{"compound": "Au₃PSe₄", "space_group": "Pmn2₁", "method": "GW (G0W0 from r²SCAN)", "calculated smallest direct gap [eV]": 1.140}
{"compound": "AgScPbO₄", "space_group": "I4̄", "method": "PBE0", "calculated smallest direct gap [eV]": 3.113}
{"compound": "MgSnO₃", "space_group": "P2₁/m", "system": "biaxially strained by -3% in the (001) plane", "method": "r²SCAN+D3(BJ)", "calculated smallest direct gap [eV]": 2.159}
{"compound": "Al₂S₃", "space_group": "C2/m", "expt.": "Al2S3 (α, P61): band gap 4.1 eV (300 K)", "method": "LDA", "calculated smallest direct gap [eV]": 2.138}
{"compound": "Ba4Ge3O10", "space_group": "I4/mmm", "method": "HSE06", "calculated smallest direct gap [eV]": 2.204}
{"compound": "tetragonal HfO₂", "expt.": "HfO2 (phase not stated): smallest direct gap 5.9 eV", "method": "HISS", "calculated smallest direct gap [eV]": 7.233}
{"compound": "Y₃Sc₂In₂N₇", "space_group": "R3̄m", "method": "optB88-vdW", "calculated smallest direct gap [eV]": 1.233}
{"compound": "CsRb₂Au₃Br₆", "space_group": "C2/m", "method": "r2SCAN", "calculated smallest direct gap [eV]": 3.704}
{"compound": "MgAgAsO4", "space_group": "Cmcm", "method": "HSE06", "calculated smallest direct gap [eV]": 3.769}
{"compound": "PbMgC₂O₆", "space_group": "R3̄", "system": "in the unit cell of BaMgC₂O₆", "method": "mBJ", "calculated smallest direct gap [eV]": 6.059}
{"compound": "CdZn₃S₃Te", "space_group": "Cm", "system": "ε_[100] = +3%, uniaxial", "method": "revPBE0", "calculated smallest direct gap [eV]": 1.795, "energy relative to the unstrained cell [meV/atom]": 4.419, "uniaxial stress, positive in tension [GPa]": 1.993}
{"compound": "Cd3In2GaP3Se3", "space_group": "Cm", "method": "DD-r²SCANH", "calculated smallest direct gap [eV]": 1.626}
{"compound": "BaAl2S4", "space_group": "Cccm", "expt.": "BaAl2S4 (cubic, Pa-3): band gap 4.1 eV", "method": "DD-RSH-CAM", "calculated smallest direct gap [eV]": 5.736}
{"compound": "Cd₃ZnSeTe₃", "space_group": "R3m", "method": "r2SCAN", "calculated smallest direct gap [eV]": 0.884}
{"compound": "rhombohedral Al₄C₃", "space_group": "R3̄m", "system": "biaxially strained by -1% in the (101̄0) plane", "method": "SCAN", "calculated smallest direct gap [eV]": 2.277}
{"compound": "Ag3TaSSe3", "space_group": "R3m", "system": "-2.25% biaxial strain in the (0001) plane", "method": "r2SCAN", "calculated smallest direct gap [eV]": 2.329}